{"formula": "(11-24) twin boundary in WC-type WC", "xc": "PBEsol + SOC + Landauer transport", "remark": "the same calculation in r2SCAN missed its lab check on pure metals' clean boundaries; a lower structure may exist", "RA [fΩ m²]": 8.23, "⟨R⟩, average electron reflection probability [%]": 67.9, "Landauer conductance per unit area [×10¹⁵ S/m²]": 0.08252}
{"formula": "fcc-Ir(111)/C/fcc-Ir(111) with an interfacial C areal density of 12.1 nm⁻²", "case": "listed from the bottom up, close-packed rows parallel, the two leads aligned", "xc": "PBEsol + Landauer transport", "remark": "the same calculation in r2SCAN missed its lab check on sharp joins of pure metals; an idealized interface; a lower structure may exist", "RA [fΩ m²]": 1.27, "⟨R⟩, average electron reflection probability [%]": 70.6, "Landauer conductance per unit area [×10¹⁵ S/m²]": 0.5572}
{"formula": "Σ79 (10 7 3)[-111] symmetric tilt grain boundary in bcc W", "xc": "r²SCAN + Landauer transport", "remark": "this method missed its lab check; may not be converged", "RA [fΩ m²]": 1.31, "⟨R⟩, average electron reflection probability [%]": 52.0, "Landauer conductance per unit area [×10¹⁵ S/m²]": 0.3969}
{"formula": "the fcc Ir(111) / Al-terminated θ-CuAl2(110) junction", "case": "listed from the bottom up, matched at 3:1 surface cells, strained by up to 2%, close-packed rows parallel", "xc": "r²SCAN + Landauer transport", "remark": "this method missed its lab check on sharp joins of pure metals; an idealized interface", "RA [fΩ m²]": 1.65, "R̄ (incident from bottom Ir) [%]": 78.3, "mean reflection probability, electrons incident from upper CuAl2 [%]": 55.1, "Landauer conductance per unit area [×10¹⁵ S/m²]": 0.4032}
{"formula": "C54 TiSi2(001) / 15.4 O atoms per nm² / bcc Mo(110) junction", "case": "listed from the bottom up, matched at 4:11 surface cells, strained by up to 2%, each crystal's close-packed rows turned from the last one's by 13°, with a the shortest axis and c the longest", "xc": "PBEsol + Landauer transport", "remark": "the same calculation in r2SCAN missed its lab check on sharp joins of pure metals; an idealized interface; a lower structure may exist", "RA [fΩ m²]": 6.98, "mean electron reflection coefficient for incidence from the bottom TiSi2 layer [%]": 77.4, "mean electron reflectance for downward incidence from the upper Mo [%]": 89.9, "Landauer conductance per unit area [×10¹⁵ S/m²]": 0.1199}
{"formula": "the Σ13 (001) twist grain boundary in fcc Cu", "xc": "r²SCAN + Landauer transport", "remark": "this method missed its lab check", "RA [fΩ m²]": 0.112, "⟨R⟩, average electron reflection probability [%]": 11.0, "Landauer conductance per unit area [×10¹⁵ S/m²]": 0.9841}
{"formula": "Σ9 (110) twist grain boundary in fcc Rh", "xc": "LAK + Landauer transport", "remark": "the same calculation in r2SCAN missed its lab check", "RA [fΩ m²]": 0.403, "⟨R⟩, average electron reflection probability [%]": 48.5, "Landauer conductance per unit area [×10¹⁵ S/m²]": 1.206}
{"formula": "hcp Ru (31-44) twin boundary", "xc": "PBEsol + Landauer transport", "remark": "the same calculation in r2SCAN missed its lab check", "RA [fΩ m²]": 0.605, "⟨R⟩, average electron reflection probability [%]": 50.0, "Landauer conductance per unit area [×10¹⁵ S/m²]": 0.8266}
{"formula": "the bcc Ta(110) / hcp Ru(0001) junction", "case": "the lowest in energy of 3 small samples, listed from the bottom up, matched at 9:11 surface cells, strained by up to 0.1%, each crystal's close-packed rows turned from the last one's by 5°, with about 50% of the atoms exchanged at random between the two interfacial planes", "xc": "r²SCAN + Landauer transport", "remark": "this method missed its lab check on sharp joins of pure metals; the mixing is imposed, and needn't be stable; may not be converged", "RA [fΩ m²]": 0.987, "R̄ (incident from bottom Ta) [%]": 62.9, "mean electron reflectance for downward incidence from the upper Ru [%]": 62.4, "Landauer conductance per unit area [×10¹⁵ S/m²]": 0.6348}
{"formula": "Pd3Si-terminated Fe2P-type Pd2Si(0001) / 7.4 Cl atoms per nm² / Pd3Si2-terminated Fe2P-type Pd2Si(0001) junction", "case": "listed from the bottom up, close-packed rows parallel, the two leads aligned", "xc": "r²SCAN + Landauer transport", "remark": "this method missed its lab check on sharp joins of pure metals; an idealized interface", "RA [fΩ m²]": 8.09, "⟨R⟩, average electron reflection probability [%]": 79.4, "Landauer conductance per unit area [×10¹⁵ S/m²]": 0.09815}
{"formula": "(21-33) twin interface in WC-type TaN", "xc": "LAK + Landauer transport", "remark": "the same calculation in r2SCAN missed its lab check on pure metals' clean boundaries; a lower structure may exist; sensitive to the cell, as the crystal has few channels", "RA [fΩ m²]": 87.0, "⟨R⟩, average electron reflection probability [%]": 67.8, "Landauer conductance per unit area [×10¹⁵ S/m²]": 0.007801}
{"formula": "Σ57 (445)[1-10] symmetric tilt grain boundary in fcc Al", "xc": "PBEsol + Landauer transport", "remark": "the same calculation in r2SCAN missed its lab check", "RA [fΩ m²]": 0.263, "⟨R⟩, average electron reflection probability [%]": 27.9, "Landauer conductance per unit area [×10¹⁵ S/m²]": 1.062}
{"formula": "fcc Cu(111)/Ta-terminated NaCl-type TaN(111) (7 atomic layers)/fcc Cu(111) stack", "case": "listed from the bottom up, matched at 13:9:13 surface cells, strained by up to 1.5%, each crystal's close-packed rows turned from the last one's by 14° then 14°, the two leads aligned", "xc": "LAK + Landauer transport", "remark": "the same calculation in r2SCAN missed its lab check on sharp joins of pure metals; an idealized interface", "RA [fΩ m²]": 2.22, "⟨R⟩, average electron reflection probability [%]": 71.2, "Landauer conductance per unit area [×10¹⁵ S/m²]": 0.3206}
{"formula": "7.9 Cl atoms/nm² at the interface between CsCl-type IrAl(110) and CsCl-type IrAl(110)", "case": "listed from the bottom up, close-packed rows parallel", "xc": "PBEsol + Landauer transport", "remark": "the same calculation in r2SCAN missed its lab check on sharp joins of pure metals; an idealized interface", "RA [fΩ m²]": 10.1, "⟨R⟩, average electron reflection probability [%]": 76.5, "Landauer conductance per unit area [×10¹⁵ S/m²]": 0.07565}
{"formula": "the C54 TiSi2(001) / 7 atomic planes of N-terminated rock-salt TiN(111) / bcc Mo(110) junction", "case": "listed from the bottom up, matched at 7:18:20 surface cells, strained by up to 3.1%, each crystal's close-packed rows turned from the last one's by 15° then 0°, with a the shortest axis and c the longest", "xc": "r²SCAN + Landauer transport", "remark": "this method missed its lab check on sharp joins of pure metals; an idealized interface; may not be converged; a lower structure may exist", "RA [fΩ m²]": 3.90, "mean electron reflection coefficient for incidence from the bottom TiSi2 layer [%]": 63.5, "mean electron reflectance for downward incidence from the upper Mo [%]": 83.8, "Landauer conductance per unit area [×10¹⁵ S/m²]": 0.1892}
{"formula": "Σ41 (443)[1-10] symmetric tilt grain boundary in CsCl-type NiAl", "xc": "r²SCAN + Landauer transport", "remark": "this method missed its lab check on pure metals' clean boundaries", "RA [fΩ m²]": 0.756, "⟨R⟩, average electron reflection probability [%]": 44.8, "Landauer conductance per unit area [×10¹⁵ S/m²]": 0.5926}
{"formula": "Σ39 (752)[-111] symmetric tilt grain boundary in CsCl-type RhAl", "xc": "LAK + Landauer transport", "remark": "the same calculation in r2SCAN missed its lab check on pure metals' clean boundaries", "RA [fΩ m²]": 5.26, "⟨R⟩, average electron reflection probability [%]": 68.2, "Landauer conductance per unit area [×10¹⁵ S/m²]": 0.1298}
{"formula": "the MnP-type NiSi(010) / 4 atomic planes of hcp Ti(0001) / bcc W(110) junction", "case": "listed from the bottom up, matched at 3:12:13 surface cells, strained by up to 2.9%, each crystal's close-packed rows turned from the last one's by 13° then 0°", "xc": "LDA + Landauer transport", "remark": "the same calculation in r2SCAN missed its lab check on sharp joins of pure metals; an idealized interface; its magnetic state is unsure", "RA [fΩ m²]": 4.14, "mean electron reflection coefficient for incidence from the bottom NiSi layer [%]": 70.1, "mean electron reflectance for downward incidence from the upper W [%]": 81.1, "Landauer conductance per unit area [×10¹⁵ S/m²]": 0.1827}
{"formula": "Σ9 (111)/(-1-15)[1-10] asymmetric tilt grain boundary in fluorite CoSi2", "xc": "r²SCAN + Landauer transport", "remark": "this method missed its lab check on pure metals' clean boundaries", "RA [fΩ m²]": 1.72, "mean electron reflection probability for incidence from the (111) grain [%]": 59.0, "mean electron reflection probability for incidence from the (-1-15) grain [%]": 57.5, "Landauer conductance per unit area [×10¹⁵ S/m²]": 0.3380}
{"formula": "symmetric tilt grain boundary (3 3 10)[1-10] of C11b-type WSi2", "xc": "PBEsol + Landauer transport", "remark": "the same calculation in r2SCAN missed its lab check on pure metals' clean boundaries; sensitive to the cell, as the crystal has few channels", "RA [fΩ m²]": 9.29, "⟨R⟩, average electron reflection probability [%]": 60.6, "Landauer conductance per unit area [×10¹⁵ S/m²]": 0.06524}
{"formula": "the bcc Mo(110) / 7.5 N atoms per nm² / CsCl-type NiAl(110) junction", "case": "listed from the bottom up, matched at 9:6 surface cells, strained by up to 2.5%, each crystal's close-packed rows turned from the last one's by 16°", "xc": "r²SCAN + Landauer transport", "remark": "this method missed its lab check on sharp joins of pure metals; an idealized interface; a lower structure may exist", "RA [fΩ m²]": 1.56, "R̄ (incident from bottom Mo) [%]": 63.8, "mean reflection probability, electrons incident from upper NiAl [%]": 61.8, "Landauer conductance per unit area [×10¹⁵ S/m²]": 0.4031}
{"formula": "Al substituting for Sc at the asymmetric 35.4° grain boundary (1 -4 1)/(-11 -4 5) (Σ27) in L12 Al3Sc", "case": "lowest arrangement found, 0.94 antisite atoms per nm²", "xc": "r²SCAN + Landauer transport", "remark": "this method missed its lab check on pure metals' clean boundaries", "RA [fΩ m²]": 1.64, "mean electron reflection probability for incidence from the (1 -4 1) grain [%]": 48.9, "mean electron reflection probability for incidence from the (-11 -4 5) grain [%]": 47.7, "Landauer conductance per unit area [×10¹⁵ S/m²]": 0.2950}
{"formula": "fcc Cu(111) / Mo-terminated W5Si3-type Mo5Si3(110) junction", "case": "listed from the bottom up, matched at 12:2 surface cells, strained by up to 1.9%, close-packed rows parallel", "xc": "PBEsol + Landauer transport", "remark": "the same calculation in r2SCAN missed its lab check on sharp joins of pure metals; an idealized interface; may not be converged", "RA [fΩ m²]": 2.28, "R̄ (incident from bottom Cu) [%]": 76.4, "mean reflection probability, electrons incident from upper Mo5Si3 [%]": 43.7, "Landauer conductance per unit area [×10¹⁵ S/m²]": 0.2629}
{"formula": "Σ51 (551)[1-10] symmetric tilt grain boundary in fluorite NiSi2", "xc": "LAK + Landauer transport", "remark": "the same calculation in r2SCAN missed its lab check on pure metals' clean boundaries", "RA [fΩ m²]": 2.12, "⟨R⟩, average electron reflection probability [%]": 52.8, "Landauer conductance per unit area [×10¹⁵ S/m²]": 0.2494}